{"compound": "Ru(cod)(CO)3 adsorbed on Ru(0001) precovered with 1.3 cod per nm²", "system": "1.59 nm² cell, cod: 1,5-cyclooctadiene", "method": "RPBE//rev-vdW-DF2", "remark": "the same calculation in rev-vdW-DF2 missed its lab check on clean surfaces; an adsorbed state may be short-lived; a ligand is bound by another atom than usual", "change in adsorption energy from the clean surface (positive if weaker) [eV]": 0.33}